DFT results

Within r²SCAN+rVV10, ZnAgCa₂ (P4/mmm) is found to have a magnetization M of 0.00 μB per atom.
CsMo3S3 (P63/m) was studied in r2SCAN, where its magnetization M equals 0.00 μB per atom.
Within HSEsol, Lu₁₂Y₁₁MoO₄₈ (Cm) (remark: the magnetic order is undecided) is found to have a magnetization M of 0.01 μB per atom.
Y₄TeS₂ (R-3m) was studied in r2SCAN (remark: the magnetic order is undecided), where its magnetization M equals 0.03 μB per atom.
Within r2SCAN, TiNb2Mo (Immm) is found to have a magnetization M of 0.00 μB per atom.
Cu8Ir(BC2N2)(BC4N4)7(CN)N (P1) was studied in r2SCAN (remark: the magnetic order is undecided), where its magnetization M equals 0.01 μB per atom.
Within r²SCAN+U, V₅Li₄O₁₀ (P1) is found to have a magnetization M of 0.05 μB per atom.
NiMgGe₂O₆ (R3) was studied in r²SCAN+U, where its magnetization M equals 0.00 μB per atom.